Calculated properties

the gas-phase dissociation AlFCl2 → AlCl2 + F
functional: CCSD(T)//ωB97X-D3(BJ)
remark: not checked against measurements
bond dissociation energy at 0 K: 6.66 eV

formation of surface-bound Nb(N(CH$_{3}$)$_{2}$)2 and N(CH$_{3}$)$_{2}$ fragments from adsorbed Nb(N(CH$_{3}$)$_{2}$)3 on the (10$\bar{1}$2) face of NbSi$_{2}$ terminated by Si atoms
functional: r2SCAN+rVV10//rev-vdW-DF2
remark: the same calculation in rev-vdW-DF2 missed its lab check; the surface itself rearranges; the barrier may be too low, as DFT didn't follow the whole path
activation barrier from the adsorbed reactant: 0.99 eV

Ru in place of one Si atom 6.1 Å below the Si-terminated CoSi2(111) surface
functional: RPBE on rescaled rev-vdW-DF2 geometries
remark: the same calculation in rev-vdW-DF2 missed its lab check on pure metals; the thin clean slab is slightly more stable with its upper planes slid
substitution energy (Ru taken from solid Ru, Si returned to solid Si): 0.32 eV

adsorbate-free Mo (110) facet, C atom (in C6H18N3Ti; bonded to 3 H and N; C-N 1.44 Å) of the adsorbed product of the step Ti(NMe2)4 → Ti(NMe2)3* + NMe2*, at a coverage of 0.89/nm²
functional: r2SCAN ΔSCF on r2SCAN+rVV10 geometries
remark: not checked against measurements; the product may have lower forms
initial-state part of the C 1s shift (relative to C bonded to 3 H and N in gaseous Ti(NMe2)4, after adding the adsorbate-free surface's work function): 1.25 eV

the gas-phase reaction AsH3 + H2O → AsH2(OH) + H2
functional: ωB97M(2)//PBE0-D3(BJ)
remark: not checked against measurements; the barrier from the reactants' complex may be much higher
activation enthalpy at 298 K (one step, from separated reactants): 252.2 kJ/mol

otherwise H-terminated GaN(0001), reaction NH2* + H* → NH3(g) (recombinative desorption) at two neighbouring top atoms (Al-NH2 and Ga-H), H-covered to 0.75 monolayer, 1.05 nm² periodic surface cell
functional: r2SCAN+rVV10
Bader charge of the reacting Ga atom at the transition state: 0.95 e
Bader charge of the reacting Al atom at the transition state: 2.50 e
Bader charge of the reacting H atom at the transition state: 0.11 e
Bader charge of the reacting N atom at the transition state: -1.38 e

stack of SiO2 on Si(110) (model 2), interface number 2
functional: DFT-r2SCAN
remark: one small model of the interface; the same calculation in HSE06 missed its lab check
valence band offset (VBM of Si less that of amorphous SiO2): 3.13 eV
conduction band offset (CBM of amorphous SiO2 less that of Si): 2.47 eV

Σ13 (31-40) twin boundary in WC-type WC
functional: LAK + Landauer transport
remark: the same calculation in r2SCAN missed its lab check on pure metals' clean boundaries
specific resistance: 25.4 fΩ m²
mean electron reflection probability: 83.7 %
Landauer conductance per area: 0.03295 ×10¹⁵ S/m²

gaseous AuBr2, name: gold dibromide
functional: ωB97M-V//ωB97X-D3(BJ)
Br 4p share of the extra electron's orbital in the relaxed anion: 67 %
Au 5d share of the extra electron's orbital in the relaxed anion: 32 %
root-mean-square radius of the extra electron's orbital in the relaxed anion: 2.4 Å

a-Al$_{2}$O$_{3}$ slab with 7.2 surface OH per nm², reaction [C6H6N]* + Mo(C6H6)2 → [C6H6N]Mo(C6H6)* + C6H6 at a full inhibitor layer of aniline (bound by aniline + OH* → C6H6N* + H2O; 4.5 per nm²), less one molecule per cell,, at a gas pressure of 10 Pa, in a 1.11 nm² simulation cell
functional: transition-state theory on rev-vdW-DF2//r2SCAN+rVV10
remark: not checked against measurements; from a constrained structure, not a true saddle; one patch of a glass that a learned potential made; the slab has a lower form; the true top may be higher; with estimated vibrations
Arrhenius activation energy of the reaction from the adsorbed state (250 °C): 2.48 eV
log10 of the rate constant of the reaction from the adsorbed state in s⁻¹ (250 °C): -10.4

a-SiO$_{2}$ slab with 4.1 surface OH per nm², reaction O-H* + Hf(OtBu)4 → O-Hf(OtBu)3* + tBuOH (Hf(OtBu)4 = tetrakis(tert-butoxo)hafnium) at a full inhibitor layer of butylphosphonic acid (bound by BuPO3H2 + OH* → PC4H10O3* + H2O; 3.4 per nm²), less one molecule per cell,, at a gas pressure of 10 Pa, in a 1.45 nm² simulation cell
functional: transition-state theory on optB88-vdW//r2SCAN+rVV10
remark: not checked against measurements; from a constrained structure, not a true saddle; one patch of a glass that a learned potential made; the slab has a lower form; with estimated vibrations
log10 of the rate constant of the reaction from the adsorbed state in s⁻¹ (250 °C): -6.1

wet chemical oxidation of the Si-Ge bond in SiGe (cluster model SiH(GeH$_{3}$)(SiH$_{3}$)-GeH$_{3}$) by aqueous H$_{2}$O$_{2}$, 1 M etchant, +3 explicit H2O, multi-step oxidation
functional: PBE0-D3(BJ)/SMD//B3LYP-D4
remark: this method missed its lab check; ωB97M-V's barriers for Ge and SiGe are far above those from measured etch rates
Gibbs energy barrier at 25 °C (largest rise from the reactants or any minimum reached first): 123.6 kJ/mol
log10 of the Eyring rate per bond in s⁻¹ (25 °C, 1 mol/L of etchant): -8.9